formula & space group & system & method & remark & result \\
\hline
bare Ir(111) & - & reaction GeH4 → GeH3* + H* (dissociative adsorption), 1.02 nm² cell & RPBE//r²SCAN+rVV10 & not checked against measurements; other bonds change too & reaction energy relative to the separated reactants -1.49 eV \\
pristine TiN(100) & - & reaction [C6H4N3]* + Ru(EtCp)2 → EtCp* + [C6H4N3]Ru(EtCp)* (Ru(EtCp)2 = bis(ethylcyclopentadienyl)ruthenium) at a full inhibitor layer of benzotriazole (bound by benzotriazole → C6H4N3* + ½ H2; 5.0 per nm²), cell footprint 1.78 nm² & optB88-vdW//r²SCAN+rVV10 & not checked against measurements; a surface atom is drawn up, over an unknown barrier; from a constrained structure, not a true saddle; its electronic state is in doubt & energy of the transition state with respect to the separated reactants 11.86 eV; activation barrier from the adsorbed state 12.76 eV \\
the reaction hfac* + CH3CH2OH* → Hhfac* + CH3CH2O* on Ru(0001) & - & Hhfac: hexafluoroacetylacetone (enol), hfac: hexafluoroacetylacetonate & harmonic transition-state theory on rev-vdW-DF2 & this method missed its lab check on barriers; no saddle was found on the path & log10 of the reverse rate constant in s⁻¹ at 300 °C, per site at unit coverages 10.2 \\
(100)-oriented δ-ZnCl$_{2}$ surface & - & vacancy left by removing a top Zn atom (originally bonded to 4 Cl) and 2 Cl, simulation cell with a 1.82 nm² cross-section parallel to the surface & r²SCAN+rVV10 & not checked against measurements & change in energy once the other metal atoms can change sites -0.78 eV \\
zinc-blende GaAs & - & Al-on-Ga substitution, 1 × 10²⁰ neutral defects per cubic centimeter & r²SCAN + T-matrix and Boltzmann transport & this method missed its lab check & lattice thermal conductivity at 300 K with a boundary scattering length of 20 nm 6.61 W/m·K; lattice thermal conductivity at 300 K with a boundary scattering length of 100 nm 14.3 W/m·K; lattice thermal conductivity at 300 K with a boundary scattering length of 1000 nm 26.5 W/m·K \\
ZnTe & F$\bar{4}$3m, #216 & 60° perfect dislocation, b = 1/2⟨110⟩, ξ ∥ ⟨110⟩, (111) glide plane, most favourable core geometry identified, periodic array of dipoles with cores spaced 20 Å & DFT (r2SCAN) & not checked against measurements & lower end of the bond-angle range at the Te core 77 degrees; widest bond angle at the tellurium core 145 degrees; minimum Voronoi atomic volume deviation from the bulk value in the Te dislocation core -8.1 %; max[(V$_{Voronoi}$ − V$_{bulk}$)/V$_{bulk}$] over atoms at the Te core 22.5 % \\
wurtzite Al0.75Sc0.25N with Ge on 6.25% of the cation sites and compensating vacancies on 2.08% of the cation sites & - & stress-free, one quasi-random Al32Sc12Ge3N48 cell & DFT-LDA & not checked against measurements & a-axis length 3.205 Å; c 4.963 Å \\
gaseous isopropoxodimethylgallium (GaMe2(OiPr)) & - & Ga atom (bonded to O and 2 C), isolated-molecule calculation & RPBE ΔSCF on r²SCAN+rVV10 geometries & its lab check passed, but lacked some of these elements & Ga 2p3/2 CLS (ref. Ga bound to 3 C in GaMe3 gas) 0.11 eV \\
NiAl & Pm$\bar{3}$m, #221 & isolated 1.29 nm thick (100) slab, 9-atomic-layer slab with two Al-terminated surfaces & RPBE on rescaled r²SCAN geometries & this method missed its lab check on elements' work functions & work function 3.84 eV \\
the Σ13 (31-40)[0001] symmetric tilt grain boundary in hcp Hf & - & - & r²SCAN + Landauer transport & this method missed its lab check; may depend on the cell's size & specific resistance 4.19 fΩ m²; mean electron reflection probability 68.3 %; area-normalized Landauer conductance 0.1631 ×10¹⁵ S/m² \\
the aqueous cleavage of the Sc-O bond of Sc(OH)F(H2O)-OSc(OH)2(H2O) (a cluster model of Sc2O3) by H3PO4 & - & 3 further explicit waters, etchant at 1 mol/L, a path on which the metal first binds the new group & LC-ωPBE-D3(BJ)/SMD//B3LYP-D4 & this method missed its lab check; includes the metal's uptake of water; the metal may hold too few waters; forms with a further bridge, which can be much lower, were left out & free energy of the pre-reaction complex with respect to the isolated reactants at 25 °C -92.7 kJ mol⁻¹; Gibbs energy of activation Δ‡G for TS1 measured from the isolated reactants (formation of the Sc-O bond, 25 °C) -86.9 kJ mol⁻¹; Gibbs free energy of the first intermediate (bond intact, new non-water ligand on the metal) relative to the separated reactants at 25 °C -130.4 kJ mol⁻¹; ΔG(IM2) relative to isolated reactants (bond unbroken, new metal-bound group other than H₂O, T = 25 °C) -104.4 kJ mol⁻¹; relative free energy of the product complex (PC) at 25 °C, with the sum of the isolated reactants set to zero -103.9 kJ mol⁻¹ \\
H/Si(111) at a coverage of one H on every top-layer Si atom & - & etch step (*Si)SiHCl2 + HF(g) → *SiH + SiHCl2F(g) (HF breaking the last Si-Si back bond), computational cell spanning 1.15 nm² in the surface plane & HSE06-D3(BJ)//r²SCAN+rVV10 with a ωB97M-V cluster correction & not checked against measurements & E$_{ads}$ of the reactant (negative if bound) -0.19 eV; net energy change from isolated reactants to isolated products -1.04 eV; reaction energy from separated reactants to adsorbed products -1.31 eV; E$_{des}$ of the gaseous product 0.27 eV \\